CuAlSi2O6 [C2/c] by r²SCAN => ρ 4.04 g/cm^3, energy above the convex hull of competing phases 105 meV per atom, cohesive energy of the solid 6.01 eV atom⁻¹
NdMo6Sb2Te6 [R-3] by r²SCAN => ρ 7.67 g/cm^3, energy above the convex hull of competing phases 100 meV per atom, DOS(E_F) 0.33 per eV per atom
Ta₇Sn₃O₂₀ [#9] by r²SCAN => ρ 8.32 g/cm^3, energy above the convex hull of competing phases 43 meV per atom, cohesive energy of the solid 6.81 eV atom⁻¹, DOS(E_F) 0.12 per eV per atom
Ti5S2 [I4/mmm] by r2SCAN+rVV10 => ρ 4.38 g/cm^3, energy above the convex hull of competing phases 168 meV per atom, cohesive energy of the solid 5.30 eV atom⁻¹, DOS(E_F) 0.43 per eV per atom
CsTa4WSi10N20 [Amm2] by r²SCAN => ρ 5.52 g/cm^3, energy above the convex hull of competing phases 38 meV per atom, cohesive energy of the solid 6.28 eV atom⁻¹, DOS(E_F) 0.07 per eV per atom
Al₂MgCaLi₂N₄ [#2] by r²SCAN => ρ 2.91 g/cm^3, energy above the convex hull of competing phases 34 meV per atom, cohesive energy of the solid 4.48 eV atom⁻¹
Zn₂Ru₄Si₃ [#139] by r²SCAN => ρ 8.97 g/cm^3, energy above the convex hull of competing phases 10 meV per atom, cohesive energy of the solid 5.18 eV atom⁻¹, DOS(E_F) 0.33 per eV per atom
Mn4Pd2Ge3 [Amm2] by r²SCAN => ρ 7.75 g/cm^3, cohesive energy of the solid 3.96 eV atom⁻¹, DOS(E_F) 0.452 per eV per atom
NbTaTi₂HfC₄N [#44] by r²SCAN => ρ 9.26 g/cm^3, energy above the convex hull of competing phases 16 meV per atom, cohesive energy of the solid 7.63 eV atom⁻¹, DOS(E_F) 0.29 per eV per atom
YB3C3 [Pm-3n] by r²SCAN => ρ 4.72 g/cm^3, energy above the convex hull of competing phases 323 meV per atom, cohesive energy of the solid 6.60 eV atom⁻¹
InAl2As3 [I-4m2] by r2SCAN+rVV10 => ρ 4.47 g/cm^3, energy above the convex hull of competing phases 13 meV per atom, cohesive energy of the solid 3.73 eV atom⁻¹
K2Rh3Te6 [C2/m] by r2SCAN+rVV10 => ρ 5.86 g/cm^3, energy above the convex hull of competing phases 53 meV per atom, cohesive energy of the solid 3.75 eV atom⁻¹, DOS(E_F) 0.32 per eV per atom